Calculated properties

Task: estimate the r2SCAN result for hexagonal aluminum nitride (No. 186) (B4 structure, biaxial tension with ε_xx = ε_yy and σ_zz = 0, z ⊥ (0001)) (remark: on a coarse k-mesh that may miss the band edges).
Answer: band gap (at r2SCAN's highest stress) 3.46 eV

Q: What does r2SCAN give for an O atom (bonded to 3 In; 3.63 Å from the defect) at interstitial H (charge -1; as a hydroxyl; nearest metals In at 2.4 Å, In at 2.5 Å, Zn at 2.6 Å, Zn at 2.8 Å and Ga at 3.1 Å) in low-density a-InGaZnO4 (ρ = 5.24 g/cm³) (remark: such values missed their lab check; a learned potential made the glass; metals trap two of the electrons, and in HSE06 such forms are almost never as stable as charge +1; includes a lasting rearrangement of the glass)?
A: The quadrupole coupling C_Q of ¹⁷O is 4.82 MHz and the field-gradient asymmetry η is 0.48.

Task: estimate the transition-state theory on optB88-vdW//r²SCAN+rVV10 result for the reaction PH2(tBu) → PH(tBu)* + H* (opening one of the surface's Si-O bonds; PH2(tBu) = (tert-butyl)phosphine) on dried amorphous SiO2 surface exposing strained Si sites (free OH density 1.4 nm⁻²) (surface cell area 1.45 nm², p = 10 Pa) (remark: r2SCAN+rVV10 missed its lab check on sticking probabilities; one patch of a glass that a learned potential made; the product can fall back, so it assumes a further step that takes 1 s; the slab has a lower form; with estimated vibrations).
Answer: log10 of the net rate per site in s⁻¹, ignoring competing reactions (150 °C) -6.1, log10 of the net rate per site in s⁻¹, ignoring competing reactions (250 °C) -6.3, log10 of the net rate per site in s⁻¹, ignoring competing reactions (350 °C) -7.3 and log10 of the net rate per site in s⁻¹, ignoring competing reactions (450 °C) -8.1

Task: estimate the a collision-limit estimate on CCSD(T)//PBE0-D3(BJ) result for the gas-phase reaction CH3I → CH3 + I (remark: not checked against measurements).
Answer: log10 of an upper bound on the high-pressure rate constant in s⁻¹ (200 °C) -9.1, log10 of an upper bound on the high-pressure rate constant in s⁻¹ (300 °C) -4.6 and log10 of an upper bound on the high-pressure rate constant in s⁻¹ (400 °C) -1.5

Task: estimate the r²SCAN-D4//ωB97X-D3(BJ) result for the polar dissociation of an isolated Ga(GeH3)Cl2 molecule by electron impact to isomerized Ga(GeH3)Cl⁺ and Cl⁻ (remark: not checked against measurements).
Answer: thermochemical threshold energy at 0 K 7.27 eV

Task: estimate the harmonic transition-state theory on optB88-vdW//rev-vdW-DF2 result for the reaction BH3* + F* → BH2* + HF* on Mo(110) precovered with 10.7 F per nm² (supercell area of 1.12 nm²) (remark: the same calculation in rev-vdW-DF2 missed its lab check on clean surfaces' barriers; the layer rearranges into a higher form than its reference, and a lower one may exist; an adsorbed state may be short-lived; the layer has a lower arrangement that the search missed).
Answer: log10 of the backward rate constant in s⁻¹ (300 °C, per site at unit coverages) 6.2

Task: estimate the optB88-vdW//r²SCAN+rVV10 result for the reaction PCl3 → PCl2* + Cl* (opening one of the surface's Si-Si bonds) on Si(110), with one H on each top Si atom (1.25 nm² cell) (remark: r2SCAN+rVV10 missed its lab check on barriers).
Answer: activation barrier (from the adsorbed state) 2.05 eV and transition-state energy (relative to the separated reactants) 1.65 eV

Q: What does ωB97M-V/C-PCM//B3LYP-D4 give for the aqueous cleavage of the Sn-O bond of Sn(CH3)(OH)2-OSn(OH)2CH3 (a cluster model of a tin-oxo resist) by F⁻ (3 extra explicit H2O, [etchant] = 1 M, incoming ligand coordinates to the metal first) (remark: this method missed its lab check; in ωB97M-V/SMD it lies below a neighboring minimum, so is no barrier from that side; includes the metal's uptake of water; the metal may hold too few waters; forms with a further bridge, which can be much lower, were left out)?
A: The Gibbs energy of the first transition state relative to the separated reactants (Sn-F forms, 25 °C) is 5.6 kJ/mol.

Task: estimate the r2SCAN result for phosphorus substituting for oxygen in wurtzite zinc oxide (minimum-energy configuration at every charge state) (remark: not checked against measurements).
Answer: lowest principal value of the elastic dipole (positive if it expands the crystal) (charge -1, Fermi level at the valence band top) 11.5 eV, middle principal value of the elastic dipole (positive if it expands the crystal) (charge -1, Fermi level at the valence band top) 11.5 eV and highest principal value of the elastic dipole (positive if it expands the crystal) (charge -1, Fermi level at the valence band top) 12.3 eV

Q: What does HSE06 (partly with r²SCAN force constants) + T-matrix and Boltzmann transport give for hafnium substituting for germanium in zinc-blende Ge0.5Si0.5 (ordered structure, neutral charge state, off-center Hf) (remark: the same calculation in r2SCAN missed its lab check; from a small supercell, whose images affect the defect strongly; the real, disordered material conducts heat much less well)?
A: The threshold defect concentration (lowering the lattice thermal conductivity at 300 K by 10%) is 7.4e+17 cm⁻³ and the threshold defect concentration (lowering the lattice thermal conductivity at 300 K by 50%) is 1.4e+19 cm⁻³.

Q: What does optB86b-vdW give for ZrS2 on H-MoTe2 (antiparallel heterobilayer, AbA AcB stacking) (stacking listed bottom to top, anions in uppercase, layers strained to a common in-plane lattice constant) (remark: not checked against measurements; rough, as the gap is nearly or fully closed; sensitive to the choice of valence shells)?
A: The energy relative to AbA BaC stacking is 69.04 meV per unit cell and the interlayer spacing between the facing atomic planes is 3.729 Å.

Q: What does r²SCAN+rVV10//rev-vdW-DF2 give for the elementary step AlH(CH3)2Br* + ScBr2* → AlH(CH3)Br* + Sc(CH3)Br2* on Al/Sc-terminated Al3Sc(111) (remark: the same calculation in rev-vdW-DF2 missed its lab check; the saddle is only one stage's, and another may be higher; DFT didn't follow the whole path)?
A: The activation barrier from the separately adsorbed reactants is 0.71 eV.

Q: What does transition-state theory on RPBE with PBEsol's prefactor give for a single Rh adatom at an A step (with a square microfacet), with Ta in every second site of its edge, of Rh(111) (remark: the same calculation in r2SCAN+rVV10 missed its lab check on barriers; the added element's arrangement is assumed; the prefactor is assumed, and may be tenfold off)?
A: The rate per path of descending the step by exchange (25 °C) is 600 s⁻¹, the rate per path of descending the step by exchange (100 °C) is 50000 s⁻¹, the rate per path of descending the step by exchange (250 °C) is 7.8e+06 s⁻¹ and the rate per path of descending the step by exchange (400 °C) is 1.3e+08 s⁻¹.

Q: What does transition-state theory on ωB97M-V give for the gas-phase reaction SeMe2 + NH3 → SeMe(NH2) + CH4 (remark: not checked against measurements; the program warned about an electronic state; the barrier from the reactants' complex may be much higher)?
A: The log10 of the rate per molecule in s⁻¹ under 100 Pa of the co-reactant (200 °C) is -37.6, the log10 of the rate per molecule in s⁻¹ under 100 Pa of the co-reactant (300 °C) is -30.4 and the log10 of the rate per molecule in s⁻¹ under 100 Pa of the co-reactant (400 °C) is -25.4.

Q: What does rev-vdW-DF2//r²SCAN+rVV10 give for the reaction O-SiMe3* + Al2Me6 → O-Al2Me5* + SiMe4 (inhibitor's displacement; following O-H* + SiMe3(NMe2) → O-SiMe3* + HNMe2; the grafted Si is bonded to one O of the surface) on hydroxylated alpha-Al2O3 (0001) surface with 15.3 bridging OH groups per square nanometre (1.37 nm² supercell) (remark: not checked against measurements)?
A: The adsorption energy before reaction (negative if bound) is -0.67 eV and the reaction energy (from the separated reactants to the separated products, at the best site found) is -1.05 eV.

Q: What does r²SCAN+rVV10 give for a Ti atom (in C6H23HfN6Ti; bonded to 5 N) of the adsorbed product of the step Hf-N-H* + Ti(NMe2)4 → Hf-N-Ti(NMe2)3* + HNMe2 (earlier: HfCl4 binds at N-H and loses Cl as HCl, then NH3 replaces the grafted group's Cl with NH2, releasing HCl (three times)) on (0001)-oriented β-Si3N4 with surface concentrations of 6.0 × 10¹⁴ NH2/cm² and 6.0 × 10¹⁴ NH/cm² (adsorbed at a surface density of 0.67 × 10¹⁴ per cm²) (remark: the product may have lower forms)?
A: The shortest bond length Ti-N is 1.94 Å, the longest bond length Ti-N is 2.38 Å and the height above the adsorbate-free surface's top heavy atom is 3.1 Å.

Task: estimate the ωB97M-V/C-PCM//B3LYP-D4 result for the aqueous oxidation of the Si-B bond of Si(OH)3-BH3⁻ (a cluster model of boron-doped silicon) by peracetic acid (oxidation in a single elementary step, 1 molar etchant, 3 more waters included explicitly) (remark: this method missed its lab check).
Answer: Gibbs energy of the reactant complex relative to the separated reactants (25 °C) 15.3 kJ/mol, Gibbs energy of the transition state relative to the separated reactants (Si-O forms, B-O forms, Si-B breaks and O-O breaks, 25 °C) 104.3 kJ/mol and Gibbs energy of the product complex relative to the separated reactants (25 °C) -493.3 kJ/mol

Q: What does PBEsol ΔSCF on r²SCAN+rVV10 geometries give for a C atom (in C6H5S; bonded to H and 2 C) of reacted PhSH (split into C6H5S (on Ru) and H (on Ru)) on clean Ru(0001) surface (adsorbed at a surface density of 0.99 × 10¹⁴ per cm²) (remark: its lab check passed, but had no case like this; other products may be lower)?
A: The core-level C 1s binding energy (from the Fermi level, calibrated to one measured line) is 284.61 eV.

Q: What does LAK + Boltzmann transport with a constant mean free path give for rhombohedral Pd7P3 (No. 148) (r²SCAN geometry) (remark: the same calculation in r2SCAN missed its lab check; the mean Hall coefficient's sign depends on the scattering that is assumed)?
A: The ordinary weak-field Hall coefficient at 295 K (negative if electron-like) (field along a) is 1.08 ×10⁻¹⁰ m³/C, the ordinary weak-field Hall coefficient at 295 K (negative if electron-like) (field along c) is 3.88 ×10⁻¹⁰ m³/C and the ordinary weak-field Hall coefficient at 295 K (negative if electron-like) (averaged over directions) is 2.01 ×10⁻¹⁰ m³/C.

Task: estimate the rev-vdW-DF2 result for an AbA CaC-stacked van der Waals heterostructure of monolayer MoSSe (S-Mo-Se, S side down) on monolayer MoSe2 (stacking listed bottom to top, anions in uppercase, layers strained to a common in-plane lattice constant) (remark: not checked against measurements).
Answer: electrostatic potential step (vacuum above minus below) 684.0 mV, interlayer shear mode of rigid layers 18.0 cm-1 and interlayer breathing mode of rigid layers 31.7 cm-1

Task: estimate the HSE06 on r²SCAN geometries result for an In atom (neighbours O at 2.10, 2.14, 2.15, 2.16 and 2.36 Å; nearest metal In at 3.23 Å; 3.93 Å from the defect) at an O vacancy holding one H (charge 0; as H on metal; the missing O was bonded to 2 In and 2 Zn; nearest metals In at 1.9 Å, In at 2.2 Å, Zn at 2.3 Å, Zn at 2.5 Å and In at 3.5 Å) in a-In–Ga–Zn–O with cation ratio In:Ga:Zn = 1:1:4 (remark: not checked against measurements; a learned potential made the glass; it may ionize in a larger cell; this method's Ga and In couplings were 30 to 70% too small in two measured radicals; the isotropic part lacks core polarization; this form is never the stable one in HSE06).
Answer: isotropic ¹¹⁵In hyperfine coupling 47.4 MHz, principal ¹¹⁵In hyperfine value (smallest in size) 45.9 MHz, principal ¹¹⁵In hyperfine value (middle in size) 46.1 MHz and principal ¹¹⁵In hyperfine value (largest in size) 50.3 MHz

Task: estimate the rev-vdW-DF2 result for an ordered monolayer of the thiol C6H5F9S (R-SH → RS* + ½ H2, R = 1H,1H,2H,2H-perfluorohexyl) on bare W(110) surface (remark: not checked against measurements; a small difference, which magnifies errors).
Answer: reaction energy per added molecule (on going from 2.36 to 2.83 per nm², negative if favourable) -2.8 eV and reaction energy per added molecule (on going from 2.83 to 3.54 per nm², negative if favourable) -2.4 eV

Task: estimate the r²SCAN+rVV10//rev-vdW-DF2 result for the reaction SiBrCl* → SiCl* + Br* on Si-terminated tetragonal WSi2(112) (remark: the same calculation in rev-vdW-DF2 missed its lab check).
Answer: activation barrier from the adsorbed reactant 0.21 eV

Task: estimate the ωB97M-V/SMD//B3LYP-D4 result for B-O bond breaking by OH⁻(aq) in B2O3 modeled as a B(OH)2-OB(OH)2 cluster (associative attack at 1 molar etchant, with 3 more water molecules included explicitly) (remark: this method missed its lab check; the change with temperature is unreliable).
Answer: Gibbs energy barrier at 80 °C (largest rise from the reactants or any minimum reached first) 43.7 kJ/mol and log10 of the Eyring rate per bond in s⁻¹ (80 °C, 1 mol/L of etchant) 6.4

Task: estimate the rev-vdW-DF2//r²SCAN+rVV10 result for the reaction SiH4(g) → SiH3* + H* (dissociative adsorption; SiH3 goes to the As atom and H to the Ga atom) at two bonded surface atoms (bare Ga and bare As) on clean GaAs (110) facet (1.35 nm² supercell) (remark: not checked against measurements).
Answer: adsorption energy before reaction (negative if bound) -0.29 eV and reaction energy (from the separated reactants to the product) -0.50 eV

Task: estimate the HSE06 ΔSCF result for an O atom (bonded to 2 Si at 1.60 to 1.69 Å with an angle of 140°; 3.3 Å from the defect's centre; 0.7 Å into the amorphous SiO2 from the Si/SiO2 interface at the channel's upper face) at a Si dangling bond (backed by three Si, a centre of the Pb family) (charge -1; 0.4 Å into the Si from the Si/SiO2 interface at the channel's upper face) in a stack of HfO2/SiO2 on Si(110) (remark: atoms' shifts narrowly missed their lab check; one small model of the interface).
Answer: core-level O 1s binding-energy shift (relative to the mean line inside the amorphous SiO2 on the channel's upper face without the defect) -0.90 eV

Task: estimate the r²SCAN+rVV10 result for a free-standing (-111) slab of monoclinic (P21/c) ZrO2 with 5 cation layers (each surface carrying 4 added H2O per 44 Å²) (remark: not checked against measurements).
Answer: surface stress along the cell's 6.76 Å edge (positive if tensile) 1.17 N/m, surface stress perpendicular to the cell's 6.76 Å edge (positive if tensile) 1.45 N/m and magnitude of the shear surface stress along the cell's 6.76 Å edge 0.22 N/m

Task: estimate the RPBE ΔSCF on r²SCAN+rVV10 geometries result for a C atom (in C2H5O; bonded to 3 H and C) of reacted EtOH (split into C2H5O (on Ta) and H (on Ta)) on bare Ta(110) (coverage 0.81 per nm²) (remark: other products may be lower).
Answer: core-level C 1s binding energy (from the Fermi level, calibrated to one measured line) 285.00 eV

Q: What does r²SCAN+rVV10 give for the reaction Si-N + NH3 → Si-NH2 + H-N of one molecule with one Si-N bond in amorphous Si4O5N2 (at one 1.76 Å bond picked as typical, with the attacked Si bonded to 3 O and 1 N, and the leaving N to 3 Si at angles of 111° and 119° to the bond, at the transition state) (remark: a learned potential made the glass; a higher saddle may lie on the way)?
A: The imaginary wavenumber with the rest of the glass held still is 228 cm-1, the distance from the attacked Si to the leaving N is 2.04 Å, the distance from the attacked Si to the molecule's N is 1.93 Å, the distance from the molecule's N to the transferred H is 1.47 Å and the distance from the leaving N to the transferred H is 1.12 Å.

Task: estimate the rev-vdW-DF2//r²SCAN+rVV10 result for the reaction Sc* + 3 F* + 3 SiCl4(g) → Sc vacancy + ScCl3(g) + 3 SiFCl3(g) at a top Sc atom (originally bonded to 5 F) on fivefold site of ScF3(100) (1.62 nm² supercell) (remark: r2SCAN+rVV10 missed its lab check on which materials etch; the vacancy's form may be peculiar to r2SCAN+rVV10).
Answer: overall reaction energy per atom removed 4.13 eV

Task: estimate the CCSD(T)//ωB97X-D3(BJ) result for InF3 + CH3 → InF2 + CH3F (abstraction, gas phase) (remark: the same calculation in ωB97M-V missed its lab check on activation energies; its basis overbinds saddles with such heavy atoms, so the barrier is probably too low).
Answer: activation enthalpy at 298 K (from separated reactants, doublet path) 83.4 kJ/mol

Q: What does rev-vdW-DF2 give for the S adatom on freestanding 1L-WS2 (2H, biaxial strain ε = +2%) (remark: not checked against measurements)?
A: The formation energy when neutral (from α-S) is 1.16 eV, the formation energy when neutral (W-rich) is 2.39 eV and the formation energy when neutral (S-rich) is 1.16 eV.